r²SCAN gives V5Cr4Ni (#123) a heat of formation of 0.0 eV/atom.
HSE06+D3(BJ) gives TaNbMoS5Se (P1) a theoretical E_g of 0.0 eV.
r²SCAN predicts that the Au_i^× defect in Sr2Au2Sb (#12) (vs. pure elements, 30 atoms/cell) has a formation enthalpy of 0.6 eV.
optB86b-vdW predicts that the Ag_Pb defect in PbTi3O7 (#11) (1 out of 4) has a net μ_spin per cell of 0.998 μB and a highest spin magnetic moment among all atomic sites of 0.379 μB.